[binary-encounter-Bethe (BEB) theory on G0W0 levels//ωB97X-D3(BJ)] gaseous F3NO, name: trifluoramine oxide (remark: not checked against measurements): electron-impact total ionization cross section (TICS) at 15 eV = 0.0378 Å², electron-impact total ionization cross section (TICS) at 20 eV = 0.716 Å², electron-impact total ionization cross section (TICS) at 30 eV = 2.58 Å², electron-impact total ionization cross section (TICS) at 50 eV = 4.86 Å², electron-impact total ionization cross section (TICS) at 70 eV = 5.91 Å², electron-impact total ionization cross section (TICS) at 100 eV = 6.45 Å²
[binary-encounter-Bethe (BEB) theory on G0W0 levels//ωB97X-D3(BJ)] gaseous Al2Cl6, name: aluminium trichloride dimer (remark: not checked against measurements): electron-impact total ionization cross section (TICS) at 15 eV = 2.34 Å², electron-impact total ionization cross section (TICS) at 20 eV = 8.40 Å², electron-impact total ionization cross section (TICS) at 30 eV = 16.5 Å², electron-impact total ionization cross section (TICS) at 50 eV = 22.8 Å², electron-impact total ionization cross section (TICS) at 70 eV = 23.8 Å², electron-impact total ionization cross section (TICS) at 100 eV = 22.7 Å²
[binary-encounter-Bethe (BEB) theory on G0W0 levels//ωB97X-D3(BJ)] gaseous BHCl2, name: dichloroborane (remark: not checked against measurements): electron-impact total ionization cross section (TICS) at 15 eV = 0.872 Å², electron-impact total ionization cross section (TICS) at 20 eV = 3.02 Å², electron-impact total ionization cross section (TICS) at 30 eV = 6.01 Å², electron-impact total ionization cross section (TICS) at 50 eV = 8.35 Å², electron-impact total ionization cross section (TICS) at 70 eV = 8.74 Å², electron-impact total ionization cross section (TICS) at 100 eV = 8.37 Å²
[binary-encounter-Bethe (BEB) theory on G0W0 levels//ωB97X-D3(BJ)] gaseous GeHF3, name: trifluorogermane (remark: not checked against measurements): electron-impact total ionization cross section (TICS) at 15 eV = 0.0107 Å², electron-impact total ionization cross section (TICS) at 20 eV = 0.891 Å², electron-impact total ionization cross section (TICS) at 30 eV = 2.94 Å², electron-impact total ionization cross section (TICS) at 50 eV = 5.11 Å², electron-impact total ionization cross section (TICS) at 70 eV = 6.00 Å², electron-impact total ionization cross section (TICS) at 100 eV = 6.37 Å²
[binary-encounter-Bethe (BEB) theory on Hartree-Fock orbitals with an ωB97M-V threshold] gaseous AsOF2, name: difluorooxoarsenic (remark: not checked against measurements; its ionization threshold is unsure): electron-impact total ionization cross section (TICS) at 15 eV = 0.193 Å²
[binary-encounter-Bethe (BEB) theory on G0W0 levels//ωB97X-D3(BJ)] gaseous SOF4, name: thionyl tetrafluoride (remark: not checked against measurements): electron-impact total ionization cross section (TICS) at 15 eV = 0.0591 Å², electron-impact total ionization cross section (TICS) at 20 eV = 0.855 Å², electron-impact total ionization cross section (TICS) at 30 eV = 3.29 Å², electron-impact total ionization cross section (TICS) at 50 eV = 6.23 Å², electron-impact total ionization cross section (TICS) at 70 eV = 7.56 Å², electron-impact total ionization cross section (TICS) at 100 eV = 8.23 Å²
[binary-encounter-Bethe (BEB) theory on G0W0 levels//ωB97X-D3(BJ)] gaseous ZnFCl, name: chlorofluorozinc (remark: not checked against measurements): electron-impact total ionization cross section (TICS) at 15 eV = 0.557 Å², electron-impact total ionization cross section (TICS) at 20 eV = 1.97 Å², electron-impact total ionization cross section (TICS) at 30 eV = 4.17 Å², electron-impact total ionization cross section (TICS) at 50 eV = 6.27 Å², electron-impact total ionization cross section (TICS) at 70 eV = 6.97 Å², electron-impact total ionization cross section (TICS) at 100 eV = 7.14 Å²
[binary-encounter-Bethe (BEB) theory on G0W0 levels//ωB97X-D3(BJ)] gaseous NbF5(OH2), name: aquapentafluoroniobium (remark: not checked against measurements): electron-impact total ionization cross section (TICS) at 15 eV = 0.0480 Å², electron-impact total ionization cross section (TICS) at 20 eV = 1.83 Å², electron-impact total ionization cross section (TICS) at 30 eV = 5.52 Å², electron-impact total ionization cross section (TICS) at 50 eV = 9.50 Å², electron-impact total ionization cross section (TICS) at 70 eV = 11.3 Å², electron-impact total ionization cross section (TICS) at 100 eV = 12.1 Å²